Formula & Symmetry & Case & Method & Work function φ [eV] \\
\hline
scandium gallium telluride (Sc2GaTe) & #194 & (10-10)-oriented surface & r²SCAN+rVV10 & 3.3 \\
(1 1 1) intermetallic MgPd2In3 surface & #227 & - & r2SCAN & 4.0 \\
praseodymium magnesium germanide (PrMgGe) & #139 & (0 0 1)-oriented surface & r2SCAN & 2.8 \\
Rh2NbIn & I4/mmm & (111) surface & r²SCAN+rVV10 & 4.4 \\
(2 1 1) B2 cobalt aluminide surface & #221 & - & r2SCAN & 4.6 \\
(11-23) intermetallic Ca2Pd3Cu surface & #166 & - & r²SCAN+rVV10 & 3.5 \\
(1 1 6) intermetallic CePd2In6Sn surface & #139 & - & RPBE & 3.9 \\
(3 0 1) intermetallic NpPd8 surface & #139 & - & r2SCAN & 4.5 \\
(0001) intermetallic Nb2Fe3Al surface & #194 & - & r2SCAN & 4.1 \\
LaMg2Cu9 & P63/mmc & (10-10) surface & r2SCAN & 3.6 \\
CuCdSb & F-43m & (100) surface & r2SCAN & 4.3 \\
Ca2Rh3Zn & R-3m & (11-23) surface & r2SCAN & 3.5 \\
(01-18) intermetallic Sc3Rh4Zn surface & #166 & - & r2SCAN & 4.1 \\
(0 1 1) intermetallic Fe4Pd surface & #69 & - & r2SCAN & 4.3 \\
(1 1 -1) intermetallic Pd4Cu3 surface & #12 & - & r2SCAN & 4.8 \\
(1 0 3) intermetallic BaPt2SnBi surface & #11 & - & r²SCAN+rVV10 & 3.7 \\
platinum arsenide (PtAs) & #194 & (10-11)-oriented surface & r2SCAN & 5.0 \\
tantalum tungsten boride (TaWB) & #63 & (1 1 1)-oriented surface & r2SCAN & 4.8 \\
(1 1 0) intermetallic ZrZn2Sn surface & #123 & - & r2SCAN & 4.0 \\
(20-21) hexagonal iron germanide surface & #191 & - & r2SCAN & 4.5 \\
(1 1 0) CsCl-type BePd surface & - & - & r2SCAN & 5.1 \\
DyPtAs & P63/mmc & (0001) surface & r2SCAN & 2.3 \\
Tb5HgSe4 & I4/m & (001) surface & r²SCAN+rVV10 & 3.1 \\
lanthanum tin oxide (LaSnO) & #129 & (1 0 2)-oriented surface & r2SCAN & 2.9 \\